First-principles data

Cr1 Ni1 P1 [Pnma]
functional: r2SCAN
resistivity times mean free path along worst axis: 61.6 ×10⁻¹⁶ Ω m²
spin polarisation of current: 72 %

Hf6 W1 Zn5 [Cmmm]
functional: r2SCAN
absorption of a small sphere in water (400 to 700 nm): 11 μm²/μm³
absorption of a small sphere in water (700 to 1350 nm): 3.6 μm²/μm³

Cs2TlGa3F12 [R-3m]
functional: HSE06
computed band gap: 6.2 eV

C5H11N2O5P [P-1]
functional: r2SCAN+rVV10
distance to the next valence band: 0.27 eV

Cu6 Ge1 S8 Ti1 [F-43m]
functional: r2SCAN
absorption of a small sphere in water (400 to 700 nm): 14 μm²/μm³
absorption of a small sphere in water (700 to 1350 nm): 9.5 μm²/μm³

Pt6 Ru1 Ta2 [C2/m]
functional: r2SCAN
energy of formation: -0.6 eV per atom

Hf1 Rh3 Zn2 [P-3m1]
functional: r2SCAN
states at the Fermi level per eV per atom of its element (Hf 5d): 0.22
states at the Fermi level per eV per atom of its element (Rh 4d): 0.31
states at the Fermi level per eV per atom of its element (Zn 3d): 0.008

Ce1 N5 Y4 [I4/m]
functional: r2SCAN
volume: 15 Å³ per atom

Ni2 Si2 Zr1 [I4/mmm]
functional: r2SCAN
bulk modulus: 184 GPa

TlHoSe2 [R-3m]
functional: r2SCAN+rVV10
volume: 28 Å³ per atom

Cl6 Ga1 Tl1 Zr1 [P-31c]
functional: r2SCAN+rVV10
mean electron mass: 4.20 electron masses

Ca1 Ni1 Sn2 [Cmcm]
functional: r2SCAN
electrons per atom (filled shells, Ni 3d): 9.0
band centre from the Fermi level (filled shells, Ni 3d): -1.98 eV
electrons per atom (filled shells, Sn 5s): 1.6
band centre from the Fermi level (filled shells, Sn 5s): -7.61 eV
electrons per atom (filled shells, Sn 5p): 3.1
band centre from the Fermi level (filled shells, Sn 5p): -3.20 eV

As2 Ba1 Cd1 Mg1 [P3m1]
functional: HSE06
computed least direct gap: 1.31 eV
computed band gap with spin-orbit coupling: 1.22 eV

Mg23Ga6 [Fm-3m]
functional: r2SCAN
energy of formation: 0.0 eV per atom

Cl5 Li1 Tl2 V1 [Cmc21]
functional: r2SCAN+U+rVV10
other spins edge below the valence band top: 1.05 eV
other spins edge above the conduction band bottom: 0.00 eV

Mg1 Mn2 Se3 [Immm]
functional: r2SCAN
largest spin moment within a sphere: 4.40 μB

Al4 Ca1 Pd2 Sc1 [Amm2]
functional: r2SCAN
field gradient Vzz (Ca): 2.34 ×10²¹ V/m²
field gradient's asymmetry (Ca): 0.92
quadrupole coupling size (Ca): 2.31 MHz
highest NQR line (Ca): 0.450 MHz
field gradient Vzz (Sc): -3.26 ×10²¹ V/m²
field gradient's asymmetry (Sc): 0.94

Sr2ScSbO6 [I4/m], 121Sb Mössbauer spectrum
functional: r2SCAN
isomer shift against InSb (Sb): 8.68 mm/s
quadrupole coupling (Sb): -0.36 mm/s
field gradient Vzz (Sb): 0.82 ×10²¹ V/m²
field gradient's asymmetry (Sb): 0.00

Cl7 Cs3 U1 [Cm]
functional: r2SCAN+U
net moment: 0.2 μB per atom

Al2 N3 Y1 [Cmc21]
functional: r2SCAN
electrons per atom (filled shells, Y 4d): 1.4
band centre from the valence band top (filled shells, Y 4d): -2.25 eV
electrons per atom (filled shells, Al 3p): 0.8
band centre from the valence band top (filled shells, Al 3p): -2.93 eV
electrons per atom (filled shells, N 2p): 4.5
band centre from the valence band top (filled shells, N 2p): -2.05 eV

Ag1 S2 Y4 [Cmcm]
functional: r2SCAN
remark: metallic, and in good metals electrons carry most of the heat
bulk over shear modulus: 1.91
longitudinal sound speed: 5.04 km/s
transverse sound speed: 2.80 km/s
mean sound speed: 3.11 km/s
Debye temperature: 319 K
minimum lattice thermal conductivity: 0.70 W/(m K)

CsMnInTe3 [C2/c]
functional: r2SCAN+rVV10
computed least direct gap: 1.77 eV
computed band gap with spin-orbit coupling: 1.59 eV

In5 Ru1 Y1 [P4/mmm]
functional: r2SCAN
mean Bader basin volume (Y): 16.9 Å³
mean Bader basin volume (Ru): 21.5 Å³
mean Bader basin volume (In): 24.3 Å³

K2TiSi3O9 [R3]
functional: r2SCAN
electrons per atom (filled shells, O 2p): 5.1
band centre from the valence band top (filled shells, O 2p): -2.39 eV